DFT results

1. Rh2 Sr1 Zn1 [R-3m, no. 166]: PET-MAD-S 1.6 (machine-learned potential) bulk modulus 76 GPa